Computed values

- 4H-SiC in #186, Re_Si center, 4H polytype, charge +2, spin 1/2, on the quasi-cubic site of Si, about C1 symmetry, nucleus: Si with 4 C at 1.86 to 1.92 Å, 3.15 Å from the atom with the most spin, mean of 2 alike: DD-PBE0 on HSE06 geometries spin density integrated over the atom's Voronoi cell 0.014 electrons
- monoclinic HfO₂ in #14, Sr_Hf–v_O center, charge -1, spin 1/2, on the O site with 3 Hf at a mean 2.08 Å, about C1 symmetry, nucleus: Hf with 6 O at 1.98 to 2.24 Å, 3.56 Å from the atom with the most spin: r2SCAN on HSE06 geometries spin density integrated over the atom's Voronoi cell 0.220 electrons
- monoclinic ZrO2 in P21/c, F on O's site next to interstitial F, charge -1, spin 1/2, on the O site with 3 Zr at a mean 2.09 Å, about C1 symmetry, nucleus: Zr with 7 O at 2.07 to 2.32 Å, 3.37 Å from the atom with the most spin: PBEsol on HSE06 geometries spin density integrated over the atom's Voronoi cell 0.093 electrons
- α-Al₂O₃, Ca_Al–La_Al center, charge 0, spin 1/2, about C1 symmetry, nucleus: La with 10 O at 2.14 to 2.99 Å, part of the defect, 4.09 Å from the atom with the most spin: HSE06 spin density integrated over the atom's Voronoi cell 0.033 electrons, spin-up minus spin-down s occupation in the atom's PAW sphere 0.003 electrons, p-projected spin magnetization within the atom's PAW sphere 0.022 electrons, d-orbital spin population in the atom's PAW sphere 0.009 electrons, f-orbital spin population in the atom's PAW sphere 0.003 electrons
- β-Si3N4 in P63/m, Y on Si's site, charge -2, spin 1/2, about Cs symmetry, nucleus: Si with 4 N at 1.72 to 1.73 Å, 7.54 Å from the atom with the most spin: PBEsol on HSE06 geometries (remark: this charge is never the stable one) spin density integrated over the atom's Voronoi cell 0.004 electrons
- ZrSiO4 in I41/amd, N on O's site, charge +3, spin 1, about C1 symmetry, nucleus: Si with 4 O at 1.58 to 1.77 Å, 2.41 Å from the atom with the most spin: DD-PBE0 on HSE06 geometries (remark: this charge is never the stable one; a lower, rearranged state exists) spin density integrated over the atom's Voronoi cell 0.019 electrons
- diamond cubic Si, Au_Si–Sn_Si center, charge 0, spin 1/2, about Cs symmetry, nucleus: Si with 4 Si at 2.35 to 2.37 Å, 2.36 Å from the atom with the most spin, mean of 2 alike: DD-PBE0 on HSE06 geometries spin density integrated over the atom's Voronoi cell 0.037 electrons
- A-type La₂O₃, v_O–Hᵢ center, charge -3, spin 1, on the O site with 4 La at a mean 2.39 Å, about C3v symmetry, nucleus: La with 6 O at 2.41 to 2.87 Å, 3.71 Å from the atom with the most spin: PBEsol on HSE06 geometries (remark: not fully relaxed) spin density integrated over the atom's Voronoi cell 0.156 electrons